First-principles data

Crystal, Space group, System, Theory, Result
CoCu2NiTi4, P21/m, superlattice with 2/2 periodicity, PET-OMat-S (machine-learned potential), Hill-averaged shear modulus GH 57.99 GPa; polycrystalline Young's modulus (Hill) 152.4 GPa; Hill-averaged Poisson ratio 0.314; longitudinal acoustic velocity (polycrystalline average) 5.732 km/s; transverse elastic wave velocity in the polycrystal 2.983 km/s; elastic Debye temperature θD 413.4 K
LaCeCl6, P-6, -, MACE-MPA-0 (machine-learned potential), Hill-averaged shear modulus GH 18.45 GPa; polycrystalline Young's modulus (Hill) 47.21 GPa; C11 50.90 GPa; C12 19.44 GPa; C13 30.69 GPa; C33 66.84 GPa